First-principles data

Within GGA-PBE, CuAl [R-3m, No. 166] (remark: doubtful) is found to have a Fermi-surface average of vF of 7.656 10⁵ m/s. Within GGA-PBEsol, delta′-LiAl3 [Pm-3m] (+6.75% shear strain between [001] and [110]) (remark: doubtful) is found to have a Fermi-surface average of vF of 11.40 10⁵ m/s. ZrMoN2 [P-6m2, No. 187] (-1% biaxial strain in the (10-10) plane) was studied in r2SCAN+rVV10 (remark: doubtful), where its Fermi-surface average of vF equals 2.574 10⁵ m/s. Within GGA-PBEsol, PdAu [R-3m] is found to have a Fermi-surface average of vF of 5.026 10⁵ m/s. L12 PdCu3 (started as Pm-3m) was studied in GGA-PBE (remark: doubtful), where its Fermi-surface average of vF equals 6.314 10⁵ m/s. TiTaRu2 [P4/mmm, No. 123] (-0.5% biaxial strain in the (001) plane) was studied in r²SCAN, where its Fermi-surface average of vF equals 3.465 10⁵ m/s, its E_strained − E_unstrained equals 0.531 meV/atom and its average in-plane normal stress (+ tensile, − compressive) equals -1.325 GPa. Nb2RuPt [P4/mmm, No. 123] was studied in GGA-PBEsol, where its Fermi-surface average of vF equals 4.609 10⁵ m/s. Within GGA-PBE, ordered Nb0.5Ta0.5P [P-6m2, No. 187] is found to have a Fermi-surface average of vF of 3.698 10⁵ m/s. NiAg [R-3m] was studied in GGA-PBEsol, where its Fermi-surface average of vF equals 3.141 10⁵ m/s, its Hill shear modulus equals 60.53 GPa, its Young's modulus (Voigt–Reuss–Hill average) equals 161.4 GPa, its elastic stiffness constant C11 equals 266.9 GPa, its elastic stiffness constant C12 equals 123.2 GPa and its elastic stiffness constant C13 equals 101.7 GPa. TiAl3 [Pm-3m] (on the lattice of HfAl3) was studied in GGA-PBEsol (remark: doubtful), where its Fermi-surface average of vF equals 4.916 10⁵ m/s. CuAl3 [R-3m, No. 166] was studied in revPBE (remark: doubtful), where its Fermi-surface average of vF equals 9.103 10⁵ m/s. PbSnBi2 [P-6m2, No. 187] was studied in rSCAN, where its Fermi-surface average of vF equals 7.356 10⁵ m/s.